Calculated properties

compound  space group  case  functional  remark  result
Cl substituting for one Si atom 2.1 Å beneath the Ru/Si-terminated (110) surface of CsCl-type RuSi  -  -  RPBE on rescaled rev-vdW-DF2 geometries  the same calculation in rev-vdW-DF2 missed its lab check on pure metals  formation energy of substitutional Cl on the Si site relative to HCl(g) − 1/2 H$_{2}$(g) and Si(s) 5.05 eV; impurity segregation energy, E(this site) − E(same site type 4.2 Å deep) -0.37 eV
Pt  Fm-3m  under (110)[001] shear, all other stress components relaxed  r2SCAN  a lower, probably false magnetic state was set aside; past the first instability in r2SCAN  deformation energy (17.5% strain in shear) 55.4 meV/atom
SnS-type GeS monolayer  -  structural relaxation initialized in a polar state  r²SCAN+rVV10  not checked against measurements  shortest Ge–S bond length for 5-coordinate Ge 2.41 Å; maximum Ge–S bond length for Ge with coordination number 5 3.48 Å
CuAu-type InGaAs$_{2}$  -  As$_{\mathrm{In}}$, In and Ga in alternate (001) planes (the real alloy is mostly random), charge +2, atom: Ga with 4 As at 2.45 to 2.57 Å, 4.2 Å from the defect  HSE06 ΔSCF on r²SCAN geometries  such values missed their lab check, which had only other elements; one k-point can split like atoms by about 0.3 eV  Ga 2p XPS chemical shift relative to the defect-free host 0.50 eV
bare w-ZnO(10-10)  -  Cl atom (bonded to 3 Zn of the surface) of the adsorbed product of the step MoO2Cl* → MoO2* + Cl* (earlier: MoO2Cl2 dissociates at its bond to Cl), areal coverage of 0.75 per square nanometer  PBEsol ΔSCF on r²SCAN+rVV10 geometries  not checked against measurements; the product may have lower forms  Cl 2p3/2 binding energy shift relative to Cl bonded to Mo in gas-phase MoO$_{2}$Cl$_{2}$ -2.13 eV
a-InGaZnO$_{4}$ model prepared by cooling at 270 K/ps  -  H atom (neighbours Zn at 1.78 Å (which has 3 O), Zn at 1.85 Å (5 O), In at 2.28 Å (5 O); nearest O at 2.83 and 2.92 Å) at an O vacancy holding one H (charge +1; as H on metal; the missing O was bonded to 2 In and 2 Zn; nearest metals Zn at 2.0 Å, Zn at 2.0 Å, In at 2.1 Å, Zn at 3.2 Å and Ga at 3.3 Å)  HSE06 on r²SCAN geometries  such values missed their lab check, which had only other elements; a learned potential made the glass; includes a lasting rearrangement of the glass  ²H quadrupole coupling C_Q (eQV_zz/h) 0.040 MHz; EFG asymmetry parameter η 0.64
CH$_{3}$CH$_{2}$CH$_{2}$CH$_{3}$ on Rh(211)  -  -  rev-vdW-DF2  -  intramolecular C–C bond length of the adsorbed species 1.52 Å
elementary step CH$_{2}$C(CH)C(CH$_{2}$)O* + O* → CH$_{2}$C(C)C(CH$_{2}$)O* + OH* on Ru(10-11)  -  -  r²SCAN+rVV10//rev-vdW-DF2  not checked against measurements  ΔE$_{rxn}$ (species adsorbed separately) 0.10 eV
gaseous Co(NMe2)2  -  name: bis(dimethylamido)cobalt  ωB97M-V//ωB97X-D3(BJ)  a ground state's spin is unsure; spin-contaminated  energy change of the cation on relaxation from the neutral geometry -0.15 eV
V_O centre in the near-interface region of Al$_{2}$O$_{3}$ on cation-terminated In$_{0.5}$Ga$_{0.5}$As(001)  -  4.5 Å into the amorphous Al2O3 from interface 2, the lower cation-terminated (001) face of In0.5Ga0.5As against Al2O3, at a site bonded to 3 Al  HSE06  one site in one model; one charge is only metastable; a lower structure may be missing; this method missed its lab check; includes rebonding  mass-weighted distortion ΔQ (+2/0) 9.3 amu^½ Å
Ru at the fcc Cu Σ27(115)[1-10] symmetric tilt grain boundary  -  Cu-site substitution, d = 2.6 Å from the GB plane, GB area per solute 1.00 nm²  r2SCAN  this method missed its lab check  energy change on moving the solute from a substitutional site in bulk Cu to the segregation site 0.04 eV
gaseous MnH2  -  name: manganese dihydride  CCSD(T)//ωB97X-D3(BJ)  not checked against measurements  ionization energy without geometry relaxation 9.76 eV; adiabatic IE with rearrangement upon ionization 8.64 eV
SiO$_{2}$(101) (α-cristobalite, single SiOH: 4.9 nm⁻²)  -  Si atom (in C4H12NSi; bonded to N and 2 C, and to O of the surface) of the adsorbed product of the step O-H* + SiMe2(NMe2)2 → O-SiMe2(NMe2)* + HNMe2, areal coverage of 0.61 per square nanometer  r²SCAN+rVV10  the product may have lower forms  Si–N bond length 1.76 Å; Si–C bond length 1.85 Å; Si(adsorbate)-O(surface) bond distance 1.64 Å; vertical distance above the highest heavy atom of the adsorbate-free surface 1.6 Å
In-Ga-Zn oxide (amorphous, 2:1:1 metal atomic ratio)  -  H atom (neighbours Ga at 1.58 Å (which has 3 O), Zn at 1.65 Å (2 O); nearest O at 2.28 and 2.39 Å; H at 2.25 Å) at an O vacancy holding two H (charge 0; as two H on metals; the missing O was bonded to 1 In, 1 Ga and 1 Zn; nearest metals Zn at 1.5 Å, Ga at 2.0 Å, In at 2.2 Å, Ga at 2.8 Å and Zn at 3.7 Å)  HSE06 on r²SCAN geometries  such values missed their lab check, which had only other elements; a learned potential made the glass  ²H quadrupole coupling C_Q (eQV_zz/h) 0.092 MHz; EFG asymmetry parameter η 0.27
4H-SiC  -  Mn$_{\mathrm{Si}}$, 4H, Si(k) site, charge state +1, 2 unpaired electrons, free-carrier scattering neglected, defect concentration 1 × 10²⁰ cm⁻³  HSE06 (partly with r²SCAN force constants) + T-matrix and Boltzmann transport  the same calculation in r2SCAN missed its lab check on dopants that give free carriers; the defect's scattering is probably a little low; leaves out scattering by the defect's spin or reorientation; from a small supercell, whose images affect the defect strongly  average defect scattering rate of 2 THz phonons from the force-constant difference alone 0.10 ns⁻¹; average defect scattering rate of 3 THz phonons from the force-constant difference alone 0.53 ns⁻¹; average defect scattering rate of 4 THz phonons from the force-constant difference alone 1.7 ns⁻¹; average defect scattering rate of 6 THz phonons from the force-constant difference alone 11 ns⁻¹; average defect scattering rate of 8 THz phonons from the force-constant difference alone 77 ns⁻¹; average defect scattering rate of 12 THz phonons from the force-constant difference alone 50 ns⁻¹
a-Si$_{3}$N$_{4}$ slab terminated by NH$_{2}$ (4.3 nm⁻²) and NH (4.3 nm⁻²)  -  reaction [C2F3O2]* + Ru(EtCp)2 → EtCp* + [C2F3O2]Ru(EtCp) (Ru(EtCp)2 = bis(ethylcyclopentadienyl)ruthenium) at a full inhibitor layer of CF3COOH (bound by CF3COOH + NH2* → C2O2F3* + NH3; 3.4 per nm²), 1.16 nm² surface unit cell  r²SCAN+rVV10  not checked against measurements; a structure isn't fully relaxed; from a constrained structure, not a true saddle; its edge-sharing tetrahedra may be unusually reactive; one patch of a glass that a learned potential made; other bonds change too; the slab has a lower form  ΔE‡ relative to the separated reactants 5.11 eV; activation barrier from the adsorbed state 5.89 eV
Si wet-etch reaction in which two HF molecules cleave the Si-Si bond of the model cluster SiH(SiH$_{3}$)$_{2}$-SiH$_{3}$ in water  -  extra explicit H2O: 3, etchant: 1 mol/L, preassociated, mechanism: associative  ωB97M-V/C-PCM//B3LYP-D4  this method missed its lab check; the change with temperature is unreliable  base-10 logarithm of the per-bond Eyring rate in s⁻¹ at 80 °C and a pre-associated etchant concentration of 1 mol L⁻¹ -10.4
polar orthorhombic (Pca21) HfO2 with Zr on 75% of the cation sites, with the dopants filling adjacent cation planes in turn, normal to the polar phase's a axis  -  stress-free, Zr24Hf8O64 cell, single domain, axis 1 the long one and 3 along the polarization as counted from fluorite  LDA  not checked against measurements  C11 412 GPa; C22 400 GPa; C33 380 GPa; C23 135 GPa; C13 131 GPa; C12 169 GPa
a shorted capacitor of wurtzite GaN (0001) between CoAl(110) electrodes  -  8 cation planes thick, CsCl-type CoAl strained to fit the film, abrupt single-domain model  spin-polarized r²SCAN+rVV10 on geometries relaxed without spin  the same calculation in r2SCAN+rVV10 missed its lab check; sensitive to spin; includes any change in the interface's bonding  Φ$_{n}$(P away from electrode) − Φ$_{n}$(P toward electrode) -1.02 eV
monoclinic HfO2  P21/c  N on O's site next to Si on Hf's site, charge +2, spin 1/2, on the O site with 3 Hf at a mean 2.08 Å, about C1 symmetry, nucleus: Hf with 7 O at 2.03 to 2.28 Å, 4.37 Å from the atom with the most spin  HSE06  -  spin density integrated over the atom's Voronoi cell 0.003 electrons; d-orbital spin population in the atom's PAW sphere 0.003 electrons
Σ15 (5-12)[11-2] symmetric tilt grain boundary in rock-salt TiN  -  -  RPBE  not checked against measurements  work of separation 1.65 J/m²
decomposition of adsorbed CH$_{2}$CHCH to adsorbed CHCHCH and adsorbed H on the silicon-terminated (10-11) face of hexagonal MoSi$_{2}$  -  -  harmonic transition-state theory on optB88-vdW//rev-vdW-DF2  the same calculation in rev-vdW-DF2 missed its lab check on barriers  200 °C forward rate constant, log10(k/s⁻¹) 7.3; 300 °C forward rate constant, log10(k/s⁻¹) 8.2; 400 °C forward rate constant, log10(k/s⁻¹) 8.9; log10(k$_{rev}$/s⁻¹) at 300 °C, per site at unit coverages 3.5
unimolecular decomposition of BHF$_{2}$(g) to BHF(g) and F(g)  -  -  ωB97M-V//ωB97X-D3(BJ)  not checked against measurements  bond dissociation energy at 0 K 7.44 eV
Ge_i in a-SiN:H ([H] = 20 at.%)  -  charge state q = +4, lowest-energy site per supercell, averaged over supercells  r2SCAN  this method missed its lab check; the glass is a bond-switching model; the guest binds to a flaw of the glass in some cells  minimum interatomic distance to Ge 1.79 Å